First-principles data

| crystal | space group | case | experiment | functional | result |
|---|---|---|---|---|---|
| fcc nickel monohydride | - | (110) face, 6.5 Å film | - | DFT-r2SCAN | work function 4.39 eV |
| NaCrSe2 | R-3m | - | ordered moment 2.3 μB (for Cr, neutron diffraction) | DFT-PBEsol | largest spin moment on one atom 2.794 μB |
| ZrAlC2 | P4/mmm | - | - | DFT-PBEsol | lattice constant a 3.225 Å; lattice constant c 4.426 Å; density 5.132 g/cm³; mean distance to the nearest neighbour 2.213 Å; shortest distance between two atoms 2.213 Å |
| Sn3N4 | P31c | Ge substituting for Sn (site 1 of 2), 1 in 12 | - | DFT-PBEsol | lattice constant a 9.032 Å; lattice constant c 6.525 Å; mean distance from the doped site to its 4 nearest neighbours 1.871 Å; change in volume per atom -2.473 % |